Calculations on Ca3S4Sn (space group P4/mmm, no. 123) with DFT-LDA (remark: doubtful: the gap is so narrow that the bands may be inverted) yield a hole effective mass mh* harmonically averaged over directions of 0.066 m₀.